Calculated properties

| formula | space group | method | magnetic moment [μB per atom] |
|---|---|---|---|
| SrFeNiAs2 | I-4m2 | r²SCAN | 0.0 |
| Y2PdIn3 | Pmm2 | r²SCAN | 0.0 |
| Ag<sub>2</sub>FeGeSe<sub>4</sub> | Pmn2<sub>1</sub> | r²SCAN | 0.0 |
| K<sub>2</sub>TcBr<sub>6</sub> | Fm-3m | r2SCAN+rVV10 | 0.0 |